Calculated properties

Calculations on an O vacancy with added S near the interface of amorphous HfO2 on amorphous InGa3Zn2O8 (0.2 Å into the amorphous HfO2 from interface 1) with HISS (remark: one site in one model; includes a wider rearrangement of the stack; a lower structure may be missing; not checked against measurements) yield a binding energy of S relative to a free S atom (positive if bound), charge state +2 before and after binding of 1.94 eV, a binding energy of S relative to a free S atom (positive if bound), Fermi level at the VBM of amorphous InGa₃Zn₂O₈ of 8.48 eV, an Eb(S) at EF = midgap of a-InGa₃Zn₂O₈ (vs. free S atom, Eb > 0 means bound) of 4.67 eV and an Eb(S) at EF = EC of a-InGa₃Zn₂O₈ (vs. free S atom, Eb > 0 means bound) of 3.05 eV. Calculations on an O vacancy with added S near the interface of amorphous Al2O3 on amorphous InGaZnO4 (1.2 Å into the amorphous Al2O3 from interface 1) with r²SCAN (remark: one site in one model; includes a wider rearrangement of the stack; not checked against measurements) yield a binding energy of S relative to a free S atom (positive if bound), charge state +1 before and after binding of 2.59 eV and a binding energy of S relative to a free S atom (positive if bound), charge state 0 before and after binding of 4.04 eV.